Simulation summary

MgS2Zn (P-4m2, #115) / WC / energy of mixing from ZnS and MgS in the F-43m structure 15.62 meV/atom